{"formula": "MgAs2O6", "sg": "P-31m", "xc": "RPA@r2SCAN", "ΔEf [eV atom⁻¹]": -1.90}
{"formula": "Ir2TaMg", "sg": "P4/mmm", "xc": "DFT-PBEsol", "mean density of states in a window of roughly ±0.2 eV centred on EF [states/eV per atom]": 0.688, "average Fermi velocity [10⁵ m/s]": 4.195}
{"formula": "MgHg5Se6", "sg": "R32", "xc": "DFT (r2SCAN)", "cell volume per atom [Å3/atom]": 29.0}
{"formula": "TlIn4Sc5", "sg": "P4/mmm", "xc": "DFT-PBEsol", "cell volume per atom [Å3/atom]": 21.7}